According to DFT (PBE), B$_2$CLuNi$_2$ [I4/mmm] has a density of states within about 0.2 eV of the Fermi level of 0.507 states/eV per atom.

At the DFT (PBE) level, the (010) surface of Pd2GeSi [Pmn21] (11.6 Å film) shows a density of states within about 0.2 eV of the Fermi level of 0.473 states/eV per atom.

At the DFT (PBEsol) level, the (010) facet of Cd$_3$In [Immm] (5.5 Å thick film) shows a density of states within about 0.2 eV of the Fermi level of 0.397 states/eV per atom.

At the DFT (PBE) level, Ta2AsP [Imm2] shows a density of states within about 0.2 eV of the Fermi level of 0.133 states/eV per atom.

According to DFT (PBEsol), L10 PdPt has a density of states within about 0.2 eV of the Fermi level of 1.806 states/eV per atom and a mean Fermi velocity of 3.417 10⁵ m/s.

At the DFT (PBE) level, the (010) facet of IrO$_4$Pt [Cmmm] (9.7 Å thick film) shows a density of states within about 0.2 eV of the Fermi level of 0.603 states/eV per atom.

At the DFT (PBEsol) level, GeSiTi$_2$ [C2/m] shows a density of states within about 0.2 eV of the Fermi level of 0.512 states/eV per atom and a mean Fermi velocity of 3.534 10⁵ m/s.

According to DFT (PBEsol), the (010) facet of Al$_3$CoRhRu [Amm2] (8.3 Å thick film) has a density of states within about 0.2 eV of the Fermi level of 0.718 states/eV per atom.

According to optB88-vdW, the (001) facet of RhRu$_2$ [Cmcm] (8.5 Å thick film) has a density of states within about 0.2 eV of the Fermi level of 1.231 states/eV per atom.

According to DFT (PBE), the (100) surface of orthorhombic PtSi [Pnma] (5.7 Å film) has a density of states within about 0.2 eV of the Fermi level of 0.566 states/eV per atom.

According to rVV10, the (010) facet of Co2Si-type GeNi$_2$ (7.7 Å thick film) has a density of states within about 0.2 eV of the Fermi level of 0.657 states/eV per atom.

According to DFT (PBEsol), Bi$_2$Pt [I4/mmm] has a density of states within about 0.2 eV of the Fermi level of 0.436 states/eV per atom and a mean Fermi velocity of 7.590 10⁵ m/s.